Calculated properties

Task: estimate the PBEsol ΔSCF on r²SCAN+rVV10 geometries result for a surface Hf atom (bonded to 5 O, and to O of the adsorbate; 0.8 Å below the adsorbate-free surface's top heavy atom; one of 2 alike) beside intact adsorbed O3 on bare monoclinic HfO2(001) (coverage 0.95 per nm²) (remark: its lab check passed, but had no case like this; the surface is metastable, as it has a lower form; its calibration, in a metal, may not carry over; at best metastable, as a reacted form is lower; a bond of the surface opens; less sure for a transition metal in a compound).
Answer: BE(Hf 4f7/2) relative to E$_{vac}$ of the surface prior to adsorption (single-line experimental calibration) 21.77 eV